Y3Pd2Ag2 in Cmmm by DFT-r2SCAN -> interband ε2 (0.5 eV) 75, interband ε2 (0.75 eV) 37, interband ε2 (1 eV) 22, interband ε2 (1.25 eV) 16, interband ε2 (1.5 eV) 14, interband ε2 (2 eV) 10
HfSnSe₃ in P2₁/m, monoclinic by r²SCAN+rVV10 -> electron mass within layers 0.55 m_e, electron density of states mass 1.8 m_e, effective density of conduction states at 300 K 5.9e+19 per cm³, distance to the next conduction band 0.28 eV, hole mass 0.45 m_e, hole mass within layers 0.39 m_e
NiCrN2 in I-42d by DFT-r2SCAN -> quadrupole coupling size (Cr) 3.62 MHz, highest NQR line (Cr) 1.81 MHz, field gradient Vzz (N) -1.35 ×10²¹ V/m², field gradient's asymmetry (N) 0.67, quadrupole coupling size (N) 0.669 MHz, highest NQR line (N) 0.614 MHz
KNa₂Ni₂O₄ in P2₁/c, monoclinic by r²SCAN+U -> field gradient Vzz (K) -2.61 ×10²¹ V/m², field gradient's asymmetry (K) 0.48, quadrupole coupling size (K) 3.81 MHz, highest NQR line (K) 1.98 MHz
Ti₃TaW in C2/m, monoclinic by DFT-r2SCAN -> plasma frequency 2.95 eV, rms Fermi velocity 2.21 ×10⁵ m/s, resistivity times mean free path 13.8 ×10⁻¹⁶ Ω m², lowest plasma frequency 2.76 eV, highest plasma frequency 3.16 eV, resistivity times mean free path along best axis 12.7 ×10⁻¹⁶ Ω m²
C₆H₁₀N₂Na₂O₁₀S₂Zn in P2₁/c, monoclinic by r²SCAN+rVV10 -> electrons per atom (filled shells, Zn 3d) 10, band centre from the valence band top (filled shells, Zn 3d) -3.89 eV, electrons per atom (filled shells, C 2p) 2.5, band centre from the valence band top (filled shells, C 2p) -5.55 eV, electrons per atom (filled shells, O 2p) 4.9, band centre from the valence band top (filled shells, O 2p) -3.53 eV
Rb6I3Br2Cl in C2/m by r²SCAN+rVV10 -> electron density of states mass 0.37 m_e, effective density of conduction states at 300 K 5.7e+18 per cm³, distance to the next conduction band 0.98 eV, hole mass 4.1 m_e, hole density of states mass 5.7 m_e, effective density of valence states at 300 K 3.4e+20 per cm³
K₂PoCl₆ in P2₁/c, monoclinic by r²SCAN+rVV10 -> formation energy -1.61 eV per atom